vacant Si site near the interface between a SiO$_{2}$ overlayer and Si$_{0.75}$Ge$_{0.25}$(001) constrained to the in-plane lattice of Si, 3.5 Å from interface 1 on the Si$_{0.75}$Ge$_{0.25}$ side, at a site with 1 Ge and 3 Si nearest neighbours; HSE06 (remark: one site in one model; a nearby site is lower; a lower state of another sort isn't counted; includes a wider rearrangement of the stack; not converged with the cell's size; this method missed its lab check); 0/-1 trap level above the Si$_{0.75}$Ge$_{0.25}$ valence band edge: 0.43 eV; distance below the Si$_{0.75}$Ge$_{0.25}$ CBM of the Fermi level at which charge states 0 and -1 have equal formation energy: 0.49 eV; Fermi level above the amorphous SiO$_{2}$ VBM at which charge states 0 and -1 have equal formation energy: 4.16 eV; separation between the amorphous SiO$_{2}$ conduction-band edge and the 0/-1 trap level, E$_{C}$ − E$_{t}$: 3.31 eV; -1/-2 trap level above the Si$_{0.75}$Ge$_{0.25}$ valence band edge: 0.75 eV; distance below the Si$_{0.75}$Ge$_{0.25}$ CBM of the Fermi level at which charge states -1 and -2 have equal formation energy: 0.17 eV